Computed values

Calculations on C on O's site next to C on O's site in alpha-Al2O3 (space group R-3c) (charge -2, C1 symmetry, further mode above the host's phonon bands: the only one, largest on an O with 3 Al as neighbours) with r²SCAN yield a harmonic frequency of 920 cm^-1.
Calculations on the band of the bend of SiH bonded to three Si (4 modes per cell) at the reacting site after the step Si-H* + Si(nPr)Cl3 → Si-Si(nPr)Cl2* + HCl on Si(100)-(2×1), with one H on each dimer atom (1.2 nm² cell) with GGA-PBEsol (remark: the product may have lower forms) yield a mean harmonic wavenumber weighted by IR intensity of 587 cm^-1.
With r2SCAN+rVV10, we obtain for the band of the O-H stretch of weakly hydrogen-bonded OH bonded to two Hf (one mode per cell) at the reacting site after the step OH* + aniline → NHPh* + H2O on OH-covered monoclinic HfO₂(-111) (2.3 terminal OH nm⁻², 2.3 bridging OH nm⁻²) (1.3 nm² cell) (remark: such values missed their lab check in r2SCAN+rVV10; the product may have lower forms) a harmonic vibrational frequency of 3588 cm^-1 and a harmonic frequency with H replaced by D of 2612 cm^-1.
With GGA-PBEsol, we obtain for the band of the rock of CH3 bonded to C (mixed with the C-C stretch of CH3 bonded to C; the 3rd highest in wavenumber of 4 such; 5 modes per cell) at the reacting site after the step Hf(NEtMe)4 → Hf(NEtMe)3* + NEtMe* on bare β-Si3N4(0001) (1.5 nm² cell) (remark: such values missed their lab check in r2SCAN+rVV10; the product may have lower forms) a mean harmonic wavenumber weighted by IR intensity of 1019 cm^-1.
With PBEsol at r2SCAN's lattice, we obtain for Ga_{Si}–C_{Si} in alpha-quartz SiO₂ (charge -1, C1 symmetry, local vibrational mode: the 2nd highest of 5, in a phonon gap) (remark: its lab check passed, but had no case like this) a harmonic frequency of 957 cm^-1.
Calculations on the band of the antisymmetric C-H stretch of CH3 bonded to N (the lower in wavenumber of 2 such; one mode per cell) at the reacting site after the step N-H* + Hf(NEtMe)4 → N-Hf(NEtMe)3* + HNEtMe on AlN(10-10) passivated with one NH₂ group on every outermost Al and one H atom on every outermost N (0.9 nm² cell) with rev-vdW-DF2 (remark: the product may have lower forms) yield a harmonic vibrational frequency of 2870 cm^-1.
Calculations on interstitial N in 4H-SiC (space group P63mc) (4H polytype, charge -1, C1 symmetry, local vibrational mode: the highest of 2, an asymmetric C-N-Si stretch) with r²SCAN yield a harmonic frequency of 1310 cm^-1, a harmonic LVM frequency (defect nitrogen as ¹⁵N instead of ¹⁴N) of 1282 cm^-1 and a wavenumber ν̃ in the harmonic approximation (C-13 rather than C-12 at a site 1.44 Å away from the defect's N) of 1297 cm^-1.
Calculations on gaseous TaOBr⁺ (doublet, cation of: bromooxotantalum) with ωB97X-D3(BJ) yield a harmonic normal-mode frequency no. 1 of 3 counted from the lowest of 205 cm^-1, a harmonic normal-mode frequency no. 2 of 3 counted from the lowest of 330 cm^-1 and a harmonic normal-mode frequency no. 3 of 3 counted from the lowest of 1107 cm^-1.